B2 OsTi by DFT (PBEsol) => near-Fermi-level density of states (DOS, window half-width ≈ 0.4 eV) 0.221 states/eV per atom, ħω_p (directional average) 4.641 eV, (ρλ)_avg over directions 18.23 10⁻¹⁶ Ω m²
Pt4GeSi3 [Pmc21] by DFT (PBEsol) => a-axis length 3.624 Å, unit cell dimension b 11.94 Å, c-axis lattice parameter 5.627 Å